Calculations on a Bi<sub>Sb</sub> center (site 1 of 3) in ordered AlAs<sub>0.5</sub>Sb<sub>0.5</sub> [Cm] (1 in 8) with HSE yield a substitution energy E<sub>sub</sub> of 0.52 eV. With GGA-PBEsol, we obtain for an Al<sub>Pt</sub> center in Y<sub>5</sub>Pt<sub>2</sub>Ag intermetallic [Fmmm] (1 in 8) a substitution energy E<sub>sub</sub> of 2.13 eV. Calculations on a Cd<sub>Cu</sub> center in LaYAgCu intermetallic [P4mm] (1 in 8) with vdW-DF2 (remark: doubtful: it includes the strain energy of another functional's geometry) yield a substitution energy E<sub>sub</sub> of 0.16 eV. Calculations on an In<sub>Ge</sub> center in ordered Ge<sub>0.125</sub>Si<sub>0.875</sub> [Pmn2<sub>1</sub>] (1 in 4) with AM05 (remark: doubtful: it includes the strain energy of another functional's geometry) yield a substitution energy E<sub>sub</sub> of 1.24 eV. With HSE, we obtain for a Sb<sub>Bi</sub> center in uranium bismuth oxide UBi<sub>2</sub>O<sub>6</sub> [P-3m1] (1 in 8) (remark: doubtful: it includes the strain energy of another functional's geometry) a substitution energy E<sub>sub</sub> of 0.31 eV. With PET-OMAD-S (machine-learned potential), we obtain for a Zr<sub>Ti</sub> center (13-fold site) in Ti<sub>6</sub>FeIn<sub>2</sub> intermetallic [P-62m] (1 in 18) a substitution energy E<sub>sub</sub> of -0.02 eV. With GGA-PBEsol, we obtain for As substituting for Pd (11-fold site) in Pd2Ge [P31m] (1 in 18) a substitution energy E<sub>sub</sub> of 1.56 eV. Calculations on a Bi<sub>Te</sub> center (site 3 of 3) in In<sub>4</sub>Ga<sub>2</sub>Te<sub>3</sub>Se<sub>3</sub> [P3m1] (1 in 9) with rVV10 yield a substitution energy E<sub>sub</sub> of 1.24 eV. With MACE-MPA-0 (machine-learned potential), we obtain for a Ni<sub>Co</sub> center in IrRhCoCu intermetallic [P3m1] (1 in 9) a substitution energy E<sub>sub</sub> of 0.07 eV. With DFT-LDA, we obtain for an Ag<sub>Po</sub> center in PoSe<sub>3</sub> [Im-3m] (1 in 16) (remark: doubtful: the cell isn't fully relaxed) a substitution energy E<sub>sub</sub> of -0.67 eV. Calculations on a Ta<sub>Ca</sub> center in strontium calcium rhodium germanide SrCaRh<sub>2</sub>Ge<sub>2</sub> [P4mm] (1 in 4) with r2SCAN+D3(BJ)-ATM+SOC yield a substitution energy E<sub>sub</sub> of 2.14 eV. With GGA-PBEsol, we obtain for As substituting for Mg in MgAl2O4 [I41/amd] (1 in 4) a substitution energy E<sub>sub</sub> of 7.11 eV. Calculations on a Mn<sub>Ru</sub> center in half-Heusler VRuSb [F-43m] (1 in 8) with PET-OMat-S (machine-learned potential) yield a substitution energy E<sub>sub</sub> of 0.40 eV. Calculations on a Ca<sub>Ir</sub> center in iridium germanide IrGe<sub>4</sub> [P3<sub>1</sub>21] (1 in 6) with SCAN (remark: doubtful: it includes the strain energy of another functional's geometry) yield a substitution energy E<sub>sub</sub> of 2.70 eV. Calculations on a Ga<sub>Zr</sub> center in hafnium zirconium vanadium sulfide Hf<sub>2</sub>Zr<sub>2</sub>VS<sub>10</sub> [C2/m] (1 in 4) with HSE06+D3(BJ) (remark: doubtful: it includes the strain energy of another functional's geometry) yield a substitution energy E<sub>sub</sub> of 4.76 eV. Calculations on a Ni<sub>Pd</sub> center (site 3 of 3) in Ti<sub>4</sub>Pd<sub>5</sub>Zn intermetallic [P4/mmm] (1 in 20) with GGA-PBEsol yield a substitution energy E<sub>sub</sub> of 0.60 eV. Calculations on vanadium incorporated on the lead sublattice in altaite (lead monotelluride) (1 in 16) with TM (remark: doubtful: it includes the strain energy of another functional's geometry) yield a substitution energy E<sub>sub</sub> of 1.12 eV. Calculations on a P<sub>Se</sub> center in Sn<sub>3</sub>Ge<sub>4</sub>SeTe<sub>6</sub> [R3m] (1 in 4) with HSE (remark: doubtful: it includes the strain energy of another functional's geometry) yield a substitution energy E<sub>sub</sub> of 1.15 eV. Calculations on a Ti<sub>Si</sub> center (4-fold site) in BaSi<sub>4</sub>O<sub>9</sub> [P-6c2] (1 in 8) with OFR2 (remark: doubtful: it includes the strain energy of another functional's geometry) yield a substitution energy E<sub>sub</sub> of -0.60 eV. Calculations on a Na<sub>Bi</sub> center in skippenite (Bi<sub>2</sub>Se<sub>2</sub>Te) [R-3m] (1 in 14) with DFT-LDA (remark: doubtful: it includes the strain energy of another functional's geometry) yield a substitution energy E<sub>sub</sub> of 0.09 eV. With r2SCAN+rVV10, we obtain for a H<sub>O</sub> center in copper bismuth oxide CuBiO<sub>2</sub> [Immm] (1 in 16) a substitution energy E<sub>sub</sub> of 3.51 eV. Calculations on an Al<sub>Ga</sub> center in silver cadmium gallium telluride AgCd<sub>2</sub>GaTe<sub>4</sub> [I-42m] (1 in 4) with optB88-vdW (remark: doubtful: it includes the strain energy of another functional's geometry) yield a substitution energy E<sub>sub</sub> of -0.58 eV. With MS-B86bl, we obtain for a Rh<sub>In</sub> center in fluorite-type AuIn<sub>2</sub> (1 in 16) (remark: doubtful: it includes the strain energy of another functional's geometry) a substitution energy E<sub>sub</sub> of 1.37 eV. With BEEF-vdW, we obtain for Li substituting for Au in Sr2Au [I4/mcm] (1 in 8) (remark: doubtful: it includes the strain energy of another functional's geometry) a substitution energy E<sub>sub</sub> of 1.65 eV. Calculations on a S<sub>Te</sub> center (site 1 of 6) in TiMo<sub>3</sub>Se<sub>2</sub>Te<sub>6</sub> [P3m1] (1 in 18) with r2SCAN+rVV10 yield a substitution energy E<sub>sub</sub> of -1.00 eV. Calculations on an Y<sub>Ru</sub> center in hexagonal close-packed elemental ruthenium (1 in 36) with r²SCAN yield a substitution energy E<sub>sub</sub> of 1.51 eV. Calculations on a Ga<sub>Cd</sub> center (site 5 of 7) in Cd<sub>7</sub>STe<sub>6</sub> [R3m] (1 in 21) with HSE (remark: doubtful) yield a substitution energy E<sub>sub</sub> of 1.12 eV. Calculations on a Nb<sub>Ta</sub> center (site 1 of 2) in 4Hb-tantalum disulphide (1 in 12) with r2SCAN+D3(BJ) yield a substitution energy E<sub>sub</sub> of 0.02 eV. With optB86b-vdW, we obtain for a Pd<sub>Nb</sub> center in Nb<sub>3</sub>Rh intermetallic [Pm-3n] (1 in 24) (remark: doubtful: it includes the strain energy of another functional's geometry) a substitution energy E<sub>sub</sub> of 0.08 eV. Calculations on an As<sub>S</sub> center in CuAlSTe [I2<sub>1</sub>2<sub>1</sub>2<sub>1</sub>] (1 in 8) with PET-OMAD-S (machine-learned potential) yield a substitution energy E<sub>sub</sub> of 1.44 eV. Calculations on Sn substituting for Al (site 1 of 2) in InAl3P4 [P-4m2] (1 in 12) with PET-OMat-S (machine-learned potential) yield a substitution energy E<sub>sub</sub> of 1.45 eV. Calculations on a Cl<sub>O</sub> center in KCdCO<sub>3</sub>F [P-6c2] (1 in 18) with HSE (remark: doubtful: it includes the strain energy of another functional's geometry) yield a substitution energy E<sub>sub</sub> of 4.81 eV.